Simulation summary

Calculations on the (110) surface plane of thortveitite (Sc2Si2O7) (space group C2/m) with band alignment in G0W0 (on r2SCAN's bands) (remark: about 0.6 eV more on a face of like energy) yield an ionization energy (G0W0) of 9.50 eV and a depth of the G0W0 quasiparticle conduction band edge below the vacuum level of 1.67 eV.
Calculations on Hf7IrPd16Sn8 (space group Fm-3m) with r2SCAN yield a formation energy per atom of -0.63 eV/atom.
Calculations on calcite-type FeBO3 with r2SCANh yield a calculated bandgap of 3.13 eV.
Calculations on YUPt6 (space group P4/mmm) with r2SCAN (remark: the magnetic order is undecided) yield a magnetic moment of 0.20 μB/atom.
Calculations on Mo4N3 (space group P63/mmc) with r2SCAN yield a formation energy per atom of -0.43 eV/atom.
With r2SCAN+rVV10, we obtain for Na2In2GeSe6 (space group Cc) a calculated Eg (direct) of 1.80 eV. Measurements on it find a band gap of 2.47 eV (monoclinic).
With r2SCAN, we obtain for La8P4Se3 (space group C2/m) a shear modulus of 38 GPa and an E of 96 GPa.
Calculations on Li2MgF4 (space group P4122) with r2SCAN yield a shear modulus of 35 GPa and an E of 88 GPa.
Calculations on LiSr3TaO6 (space group R-3c) with HSE06 yield a formation energy per atom of -2.90 eV/atom.
With r2SCAN, we obtain for the (10-1) surface plane of Ba7Sr8MnO16 (space group C2/m) an E_surf of 0.47 J/m^2.
With r2SCAN, we obtain for LiInSi2O6 (space group C2/c) a single-particle level of the hole polaron measured from the VBM of 2.39 eV and a hole self-trapping energy of 0.928 eV.
Calculations on a neutral C vacancy in rock-salt TaC (space group Fm-3m) (C-rich) with r2SCAN yield a defect formation enthalpy ΔHf of 0.65 eV.
Calculations on MgBeTe2 (space group I-42d) with QSGW yield a calculated bandgap of 3.91 eV.
Calculations on sulvanite Cu3NbTe4 (space group P-43m) with r2SCAN+rVV10 yield a ρ_calc of 6.21 g/cm3, a decomposition energy ΔEd (compound minus competing phases) of 230 meV atom⁻¹ and an energy of cohesion of 3.75 eV/atom.
Calculations on Eu3Tl2 (space group C2/c) with r2SCAN+rVV10 yield a maximum local magnetic moment of 6.96 μB, a magnetization of 0.00 T, an abs((N_↑ − N_↓)/(N_↑ + N_↓)) at EF of 0.00 % and an energy gain of the FM state over the most stable alternative spin configuration of -18 meV per magnetic atom.
With r2SCAN, we obtain for MnPd6Bi (space group Fm-3m) a formation energy per atom of -0.30 eV/atom.